We ran r2SCAN on an α-In2Se3-type monolayer of Ga2Se2Te (Se-Ga-Te-Ga-Se from the bottom) (in a form with sixfold metals and the middle anion centred (AbCaB), on the polar form's lattice) (remark: not checked against measurements; rough, as the gap is nearly or fully closed; the gap closes away from the polar form, so it's sensitive to the k-mesh; the polar form is unstable) and found that its ΔE_tot w.r.t. the polar polymorph is 248.02 meV per 5-atom cell.

We ran r2SCAN+rVV10 on α-In2Se3-type AlInS2Se monolayer, atomic planes S/Al/Se/In/S from bottom to top (the polar form is the one with its fourfold metal below, in a form with sixfold metals and the middle anion off-centre, on the polar form's lattice) (remark: not checked against measurements) and found that its ΔE_tot w.r.t. the polar polymorph is 92.97 meV per 5-atom cell.

When 1L Al2SeTe2 (α-In2Se3 prototype, bottom→top Se-Al-Te-Al-Te) (the polar form is the one with its fourfold metal below, in a form that is polar, but stacked as AbBaC, on its own relaxed lattice) is calculated with r2SCAN (remark: not checked against measurements), the ΔE_tot w.r.t. the polar polymorph is -9.68 meV per 5-atom cell.

When monolayer α-In2Se3 (in a form with sixfold metals and the middle anion off-centre, on the polar form's lattice) is calculated with r2SCAN (remark: not checked against measurements), the ΔE_tot w.r.t. the polar polymorph is 53.05 meV per 5-atom cell.

We ran r2SCAN+rVV10 on 1L In2SeTe2 (α-In2Se3 prototype, bottom→top Se-In-Te-In-Te) (the polar form is the one with its fourfold metal below, in a form that is polar, but stacked as AbBaC, on its own relaxed lattice) (remark: not checked against measurements; rough, as the gap is nearly or fully closed) and found that its ΔE_tot w.r.t. the polar polymorph is 2.31 meV per 5-atom cell.

We ran LDA on an α-In2Se3-type monolayer of Al2Se2Te (Se-Al-Se-Al-Te from the bottom) (the polar form is the one with its fourfold metal below, in a form with sixfold metals and the middle anion centred (AbCaB), on the polar form's lattice) (remark: not checked against measurements; the gap closes away from the polar form, so it's sensitive to the k-mesh) and found that its ΔE_tot w.r.t. the polar polymorph is 249.64 meV per 5-atom cell.